{"formula": "ZnMn4O5", "sg": "I4/m", "xc": "r2SCAN+U", "ΔHf [eV/atom]": -1.89}
{"formula": "MnScTiO5", "sg": "Cc", "xc": "r2SCAN+U", "calculated minimum direct energy gap [eV]": 1.35}
{"formula": "AlNbO3", "sg": "P2/c", "xc": "r2SCAN", "atomic volume [Å^3/atom]": 10.0}
{"formula": "HfMo2O5", "sg": "C2/c", "xc": "r2SCAN+rVV10", "remark": "the magnetic order is undecided", "max. atomic moment [μ_B]": 0.71, "magnetic polarization J [T]": 0.05, "unsigned degree of spin polarisation at EF [%]": 28}